DFT results

Crystal, Space group, System, Theory, Remark, Result
gallium arsenide (GaAs), -, "Ru interstitial (Ru(i)), N↑ − N↓ equivalent to 1 μB at q = +1 and 2 μB at q = 0", DFT-r2SCAN, this method missed its lab check, (+1/0) level relative to the valence band maximum 0.37 eV; (+1/0) level's depth below the conduction band minimum 0.59 eV
rutile GeO2, P42/mnm, "Rh on Ge's site, in its lowest form at each charge", DFT-r2SCAN, not checked against measurements, "(0/-1) level relative to the valence band maximum 1.37 eV; dε(0/-1)/dP, referenced to the VBM 12 meV/GPa; ∂(E_CBM − ε(0/-1))/∂P 39 meV/GPa"
quartz (silica), P3221, "Zr–vacancy complex (Zr(Si)–V(O)), spin state with total moment 0 μB for defect charge +2 and 1 μB for defect charge +1, metastable form of the defect at charge +1", DFT-r2SCAN, it has rearranged away from the named sites; one charge is never the lowest (negative U); an unsure charge correction; this method missed its lab check, (+2/+1) level relative to the valence band maximum 3.68 eV; (+2/+1) level's depth below the conduction band minimum 2.92 eV
zinc oxide (ZnO), -, "Ag–In complex (Ag(Zn)–In(Zn)), ground-state configuration in each charge state", DD-r2SCAN, its two charges lie on unlike sites or axes; not checked against measurements, "(+1/0) level relative to the valence band maximum 1.14 eV; dε(+1/0)/dP, referenced to the VBM 1 meV/GPa; ∂(E_CBM − ε(+1/0))/∂P 15 meV/GPa"